## gas-phase dissociation Rh(Me-amd)(cod) → Rh(cod) + Me-amd, Me-amd: N,N'-dimethylacetamidinato, cod: 1,5-cyclooctadiene
r²SCAN-D4//ωB97X-D3(BJ) results
remark: not checked against measurements
bond dissociation energy D_0: 3.81 eV

## V/N co-substituted anatase TiO$_2$ with 2 V on the Ti sublattice and 2 N on the O sublattice per 8 f.u., lowest-energy arrangement identified, zero stress, space group P21, ideal anatase setting with a ≤ b, monodomain, clamped (constant-strain) response at 0 K
PBEsol results
remark: the same calculation in r2SCAN+rVV10 missed its lab check; the cell is polar, so this may be a frozen ferroelectric's response
lowest principal static dielectric constant: 27.7
second-largest eigenvalue of the total (electronic + ionic) dielectric tensor: 48.6
largest principal static dielectric constant: 54.4

## gaseous BN⁻, doublet, anion of: boron mononitride
ωB97X-D3(BJ) results
B–N distance: 1.272 Å

## aqueous-phase reaction of F⁻ with SiH$_3$–OSiH$_3$ (HSQ cluster model) that breaks the Si–O bond, microsolvated by 3 extra waters, 1 mol/L etchant, associative route
LC-ωPBE-D3(BJ)/SMD//B3LYP-D4 results
remark: this method missed its lab check
ΔG(separated reactants → reactant complex) at 25 °C: 40.5 kJ/mol
free energy ΔG of the reaction intermediate referenced to infinitely separated reactants (adduct, 25 °C): 29.1 kJ/mol
product-complex free energy at 25 °C, referenced to the free reactants: 45.7 kJ/mol